## La-Zn-Sn compound La3Zn2Sn2 [#71], (010) facet, 9.0 Å thick layer
DFT-r2SCAN results
density of states within about 0.2 eV of the Fermi energy: 0.915 states/eV per atom

## titanium germanide (TiGe) [#63]
optB86b-vdW results
density of states within about 0.2 eV of the Fermi energy: 0.518 states/eV per atom
average electron speed at the Fermi level: 2.656 10⁵ m/s

## NiAs-type NbS(10-10) surface, 8.5 Å thick layer
HSE12s results
density of states within about 0.2 eV of the Fermi energy: 0.412 states/eV per atom

## zinc chromium oxide (Zn2Cr3O8) [#12], (100) facet, 4.7 Å thick layer
DFT-PBEsol results
density of states within about 0.2 eV of the Fermi energy: 0.566 states/eV per atom
spin polarisation of the electronic states near the Fermi level: 100 %
highest spin moment of any atom: 1.795 Bohr magnetons